First-principles data

formula & case & theory & remark & result \\
\hline
polar orthorhombic ZrO₂ (space group 29) with a cation-site Sn fraction of 6.25% & clamped to the polar phase's (001) plane at +2% biaxial strain, in its own lowest orientation, one quasi-random Zr30Sn2O64 cell & PBEsol & not checked against measurements & calculated energy band gap (counting any defect levels) 3.60 eV \\
polar o-Hf₀.₅Zr₀.₅O₂ with 3.12% of the cations replaced by Ba and 1.56% of the O sites left vacant as compensation & clamped to the polar phase's (111) plane at +2% biaxial strain, in its own lowest orientation, one quasi-random Zr16Hf15BaO63 cell & HSE06 on r2SCAN+rVV10 geometries & not checked against measurements & calculated energy band gap (counting any defect levels) 5.37 eV \\
antipolar orthorhombic (Pbca) Hf0.5Zr0.5O2 with Al on 6.25% of the cation sites and F on 3.12% of the anion sites & stress-free, one quasi-random Hf15Zr15Al2O62F2 cell & HSE06 on r2SCAN+rVV10 geometries & not checked against measurements & calculated energy band gap (counting any defect levels) 5.50 eV \\
polar orthorhombic (Pca21) ZrO2 with uncompensated vacancies on 3.12% of the O sites & clamped to the polar phase's (111) plane at +2% biaxial strain, in its own lowest orientation, Zr32O62 cell & HSE06 on r2SCAN+rVV10 geometries & not checked against measurements & calculated energy band gap (counting any defect levels) 2.13 eV \\
(Sr, Hf) co-doped layered hexagonal GaN with 8.33% Sr and 8.33% Hf on the cation sites, layers held flat & stress-free, one quasi-random Ga40Sr4Hf4N48 cell & HSE06 on r2SCAN+rVV10 geometries & this method missed its lab check & calculated energy band gap (counting any defect levels) 2.22 eV \\
polar orthorhombic (Pca21) ZrO2 with Al on 12.5% of the cation sites and compensating vacancies on 3.12% of the O sites & (111) film at +2% biaxial strain, one quasi-random Zr28Al4O62 cell, uniform polarization reversal with oxygen crossing the cation planes, through Pbcm & HSE06 on r2SCAN+rVV10 geometries & the polar phase is strongly distorted & calculated energy band gap (at the transition state) 5.23 eV \\
ZrO₂ in the polar orthorhombic Pca2_1 phase & (101) film at +2% biaxial strain, uniform polarization reversal with oxygen crossing the cation planes, through Pbcm & HSE06 on r2SCAN+rVV10 geometries & - & calculated energy band gap (at the transition state) 5.43 eV \\
an SnS-type monolayer of SnSiSSe (Si and Se above, Sn and S below) & relaxed from a polar start & HSE06 on r2SCAN+rVV10 geometries & not checked against measurements; another form is lower than the polar one & calculated energy band gap 1.42 eV \\